| Compound | System | Functional | Remark | Result |
|---|---|---|---|---|
| amorphous-phase InGaZnO₄ | O atom (neighbours Ga at 1.85 Å (which has 4 O), Zn at 2.05 Å (5 O), In at 2.17 Å (5 O), In at 2.42 Å (5 O)), defect-free, melt-quenched sample 6 | HSE06 ΔSCF on r2SCAN geometries | not checked against measurements; a learned potential made the glass | core-level O 1s binding-energy shift (relative to its element's mean in the defect-free film) 0.16 eV |
| decomposition of surface-bound (CH₃)₃CNH₂ to surface-bound CH₃C(CH₂)(CH₃)NH₂ and hydrogen adatom on Ni(111) | - | rev-vdW-DF2 | - | C-H distance in the transition state (breaking bond) 1.57 Å; magnitude of the transition state's imaginary frequency (rigid slab) 920 cm-1; net Bader charge on the adsorbate in the transition state -0.05 e; zero-point correction to the forward barrier -0.17 eV |